DFT results

Calculations on a Ti-on-vanadium substitution in C15 TaV2 (1/16 substitution) with WC yield a DOS near EF (about ±0.4 eV) of 1.375 states/eV per atom. Calculations on a neutral Co-on-Fe antisite in Fe2Co3Ge (space group P-3m1) (36-atom cell) with r²SCAN+rVV10 (remark: doubtful) yield a DOS near EF (about ±0.4 eV) of 0.286 states/eV per atom and a spin polarization P close to the Fermi level of 0.64 %. Calculations on cubic scandium monotelluride (space group Fm-3m) with DFT-HSE06 yield a DOS near EF (about ±0.4 eV) of 0.588 states/eV per atom. With SOGGA, we obtain for neutral Sb on the Cu site in monoclinic Ti5CuSb2 (space group C2/c) (supercell size: 32 atoms) a DOS near EF (about ±0.4 eV) of 1.068 states/eV per atom. Calculations on a Sb-on-S substitution (site 4 of 7) in monoclinic NbW3S7Se (space group Cm) (1/14 substitution) with r²SCAN+D3(BJ) yield a DOS near EF (about ±0.4 eV) of 0.264 states/eV per atom. With DFT-r2SCAN, we obtain for tetragonal Pd2AgZn (space group P4/mmm) a DOS near EF (about ±0.4 eV) of 0.232 states/eV per atom. Calculations on a neutral Np vacancy in B2 neptunium arsenide (supercell size: 32 atoms) with DFT (LDA) yield a DOS near EF (about ±0.4 eV) of 2.576 states/eV per atom, a spin polarization P close to the Fermi level of 86.74 %, a total magnetic moment per cell of 55.11 Bohr magnetons and a largest local magnetic moment (spin contribution) of 3.362 Bohr magnetons. Calculations on neutral Ni on the In site (next to 6 In, 2 Ni and 6 Rh) in monoclinic Rh5NiIn6 (space group P2/m) (supercell size: 24 atoms) with DFT-HSE06 yield a DOS near EF (about ±0.4 eV) of 0.332 states/eV per atom.